Within binary-encounter-Bethe (BEB) theory on G0W0 levels//ωB97X-D3(BJ), gaseous Ta(CF3)F4 (name: tetrafluoro(trifluoromethyl)tantalum) (remark: not checked against measurements) is found to have a total electron-impact ionization cross section at 200 eV of 12.2 Å², a total electron-impact ionization cross section at 500 eV of 8.18 Å² and a total electron-impact ionization cross section at 1000 eV of 5.24 Å². Within binary-encounter-Bethe (BEB) theory on G0W0 levels//ωB97X-D3(BJ), gaseous c-C4H3F5 (name: 1,1,2,2,3-pentafluorocyclobutane) (remark: not checked against measurements) is found to have a total electron-impact ionization cross section at 200 eV of 11.8 Å², a total electron-impact ionization cross section at 500 eV of 7.67 Å² and a total electron-impact ionization cross section at 1000 eV of 4.86 Å².